At the DFT-PBE level, ordered InGa0.5Al0.5S3 (space group P-6m2) shows a V/N of 21 Å³/atom.

According to TPSS, Si2P2O (space group Cmc21) (-1% biaxial strain in the (001) plane) has a calculated min. direct gap of 1.773 eV.

At the DFT-PBE level, CdTiSi2O7 (space group C2) shows an E_f of -2.5 eV per atom.

In the lab, unstrained CuAlS2 (chalcopyrite, I-42d) shows a band gap of 3.49 eV. According to DFT (LDA), chalcopyrite CuAlS2 (+2% axial strain along [001] at fixed cross-section) has a calculated bandgap energy of 2.1 eV.

According to DFT-PBE, YGaN2 (yttrium gallium nitride) (space group P-4m2) (+0.75% uniaxial strain parallel to [001]) has a CBM effective mass of 0.22 mₑ.

According to GW (G0W0@PBE), ordered K0.5Li0.5AuS (space group Amm2) (+0.8% equibiaxial strain in (001)) has a calculated min. direct gap of 3.126 eV.

At the HSE06@PBE level, ordered Si0.5Ge0.5 (space group Pmma) shows a calculated min. direct gap of 1.169 eV.

According to DFT-PBEsol, ilmenite-type MnSnO3 (space group R-3) (strained +0.75% in shear between [11-20] and [0001]) (remark: not the ground state; doubtful) has an electronic DOS in a window of about ±0.2 eV centered on the Fermi energy of 0.037 states/eV per atom and a degree of spin polarisation around EF of 86.90 %.